crystal	theory	remark	lowest hopping diffusion barrier [eV]	activation energy for adatom hopping in the second easiest direction [eV]
isolated aluminum atom adsorbed on pristine monoclinic ZrO2(-111)	rev-vdW-DF2	the same calculation in r2SCAN+rVV10 missed its lab check on barriers	0.814	0.954